Calculated properties

formula	symmetry	system	theory	result
orthorhombic AgCNS	Pnnm	V substituting for Ag, 1 in 8	optB86b-vdW	net spin magnetisation per cell 4.002 μB; max. atomic spin moment m_s 2.630 μB
Mg5 Ni3 O8	R-3m	neutral magnesium monovacancy (V_Mg) (site 1 of 3), 32 atoms per supercell	PBEsol+SOC	net spin magnetisation per cell 10 μB; max. atomic spin moment m_s 1.498 μB; max. abs. orbital moment on a single atom 0.144 μB
MgO (magnesium oxide)	Fm-3m	vanadium atom occupying a magnesium lattice site, 1 out of 27	LDA+U	net spin magnetisation per cell 3 μB; max. atomic spin moment m_s 2.571 μB
Be1 S2 Zn1	Pna21	copper atom occupying a zinc lattice site (Cu_Zn), 1 out of 8	r²SCAN	net spin magnetisation per cell 1 μB; max. atomic spin moment m_s 0.412 μB